Calculated properties

[GGA-PBEsol] ScZnAl intermetallic (Imma): ω_log = 20.6 meV, defect-free London length λ_L = 48 nm, clean-limit coherence length = 2631 nm, twice the first moment of the Eliashberg function α²F(ω) = 194 meV²
[HSE] RhK3H6F12 (R-3): calculated E_gap = 4.9 eV
[r2SCAN+rVV10] ordered Sn0.5Ge0.5Br2 (Pnna): average volume per atom = 34 Å³/atom
[r²SCAN] uranium beryllium carbide (UBe14C8) (P-3m1): ΔE_f = -0.3 eV/atom